Calculated properties

orthorhombic ScTi$_2$N in No. 65 by r2SCAN meta-GGA => shear modulus of elasticity 74.4 GPa, tensile modulus 186 GPa, Poisson's ratio 0.25, calculated density 4.25 g/cc, bulk modulus B 126 GPa, elastic anisotropy (universal index) 0.51
orthorhombic CaPdZn in No. 62 by r2SCAN meta-GGA (remark: metallic, and in good metals electrons carry most of the heat) => Pugh's ratio B/G 2.85, longitudinal speed of sound 4.23 km/s, transverse sound velocity 2.07 km/s, Debye sound velocity v$_D$ 2.32 km/s, Debye temperature 255 K, minimal lattice thermal conductivity (k$_{min}$) 0.63 W m-1 K-1
Cs2CdSnTe4 in I-42m by r²SCAN+SOC => energy separation of the spin-split valence bands 0.00 meV, conduction-band spin splitting 0.00 meV, spin-splitting strength α in the conduction band 0.09 eV Å
La4Sb2AsS in P2/m by r²SCAN+rVV10 => Re(ε) at 633 nm 7.9, imaginary permittivity ε″ at 633 nm 7.9
monoclinic Ag$_2$CuFeF$_7$ in No. 15 by r²SCAN+U => effective mass of holes in the b direction 7.4 mₑ, hole effective mass m$_h$* at 2° from [100] 15 mₑ, valence-band hole effective mass at an angle of 2° to the reciprocal axis c* 42 mₑ
rhombohedral MgZn$_2$Rh$_3$O$_8$ in No. 166 by r2SCAN meta-GGA => n(Zn 3d) per atom summed over filled states 9.9, Zn 3d-band center vs. E$_F$ (occupied states) -5.77 eV, n(Rh 4d) per atom summed over filled states 7.2, Rh 4d-band center vs. E$_F$ (occupied states) -2.62 eV, n(O 2p) per atom summed over filled states 5.1, O 2p-band center vs. E$_F$ (occupied states) -4.43 eV
orthorhombic Sr$_2$GaSnS$_5$ in No. 36 by r2SCAN meta-GGA => principal EFG component V$_{zz}$ at the Ga site -4.14 ×10²¹ V/m², (V$_{xx}$ − V$_{yy}$)/V$_{zz}$ at the Ga site 0.52, magnitude of the Ga quadrupole coupling constant 17.1 MHz, highest NQR transition frequency for Ga 8.95 MHz, principal EFG component V$_{zz}$ at the Sn site -5.16 ×10²¹ V/m², (V$_{xx}$ − V$_{yy}$)/V$_{zz}$ at the Sn site 0.39
cubic Cu$_3$SbSe$_4$ in No. 215 by r2SCAN meta-GGA => Im ε$_{inter}$ at ħω = 0.5 eV 19, Im ε$_{inter}$ at ħω = 0.75 eV 16, Im ε$_{inter}$ at ħω = 1 eV 7.5, Im ε$_{inter}$ at ħω = 1.25 eV 4.7, Im ε$_{inter}$ at ħω = 1.5 eV 5.1, Im ε$_{inter}$ at ħω = 2 eV 6.6
tetragonal La$_2$CoGa$_{10}$ in No. 139 by r2SCAN meta-GGA => partial DOS of La 5d states at E$_F$ per eV and La atom 0.25, partial DOS of La 4f states at E$_F$ per eV and La atom 0.11, partial DOS of Co 3d states at E$_F$ per eV and Co atom 0.53, partial DOS of Ga 4s states at E$_F$ per eV and Ga atom 0.040, partial DOS of Ga 4p states at E$_F$ per eV and Ga atom 0.18
monoclinic La$_2$ThPuSe$_4$ in No. 10 by r²SCAN+rVV10 => E$_{form}$ -2.05 eV atom⁻¹
monoclinic Rb$_2$PbPuS$_4$ in No. 10 by r²SCAN+rVV10 => b-axis electron effective mass 3.5 mₑ, electron effective mass m$_e$* along the c direction 19 mₑ
Ru2AuZn9 in P4/mmm by r2SCAN meta-GGA => atomic volume 13.9 Å³/atom
monoclinic ordered Cs$_{1.5}$Na$_{0.5}$AgAs in No. 6 by r²SCAN+rVV10 => electron density-of-states effective mass 0.46 mₑ, effective DOS N$_c$ (T = 300 K) 7.8e+18 cm⁻³, energy distance from the lowest conduction band to the next 0.37 eV, m$_h$* 3.7 mₑ, valence band DOS mass 5.1 mₑ, effective density of states for holes at T = 300 K 2.9e+20 cm⁻³
orthorhombic In$_3$O$_2$F$_5$ in No. 62 by r2SCAN meta-GGA => electron density-of-states effective mass 0.29 mₑ, effective DOS N$_c$ (T = 300 K) 4e+18 cm⁻³, energy distance from the lowest conduction band to the next 0.82 eV, m$_h$* 2.2 mₑ, valence band DOS mass 8.5 mₑ, effective density of states for holes at T = 300 K 6.2e+20 cm⁻³
RhPd2Zn3Ga3 in P-62m by r2SCAN meta-GGA => E$_{form}$ -0.42 eV atom⁻¹
monoclinic K$_2$PaNpN$_4$ in No. 10 by r2SCAN meta-GGA => site-resolved magnetic moment (Np) 1.88 μ_B
tetragonal MgCoRuP$_2$ in No. 119 by r2SCAN meta-GGA => Im ε$_{inter}$ at ħω = 3 eV 9.4, Im ε$_{inter}$ at ħω = 5 eV 11
rhombohedral LiC$_3$O$_3$N$_3$H$_3$Cl in No. 160 by r²SCAN+rVV10 => principal EFG component V$_{zz}$ at the Cl site -0.98 ×10²¹ V/m², (V$_{xx}$ − V$_{yy}$)/V$_{zz}$ at the Cl site 0.00, magnitude of the Cl quadrupole coupling constant 1.93 MHz, highest NQR transition frequency for Cl 0.967 MHz
orthorhombic TbNiIn$_2$ in No. 63 by r2SCAN meta-GGA => bulk modulus B 90 GPa
SnSe3 in P21/m by r²SCAN+rVV10 => shear modulus of elasticity 15.5 GPa, tensile modulus 37.2 GPa, Poisson's ratio 0.20, calculated density 5.42 g/cc, bulk modulus B 19.7 GPa, elastic anisotropy (universal index) 2.5
Fr2NaInCl6 in Fm-3m by HSE06 hybrid DFT => calculated energy gap 4.53 eV
monoclinic Rb$_3$Ce$_2$MnS$_6$ in No. 12 by HSE06 hybrid DFT => calculated direct gap E$_g$^dir 0.47 eV
scheelite-type SrMoO$_4$ in No. 88 by GW (G₀W₀@r²SCAN) => calculated direct gap E$_g$^dir 6.23 eV, QP weight at the VBM 0.76, quasiparticle renormalization factor Z at the CBM 0.80, bandgap calculated with spin–orbit coupling (SOC) 6.22 eV, calculated lowest direct energy gap with spin–orbit effects 6.22 eV
tetragonal Fe$_5$IrSi$_2$ in No. 115 by r2SCAN meta-GGA => CIE L* 80, a* value -2, colour coordinate b* 3, CIELAB chroma 4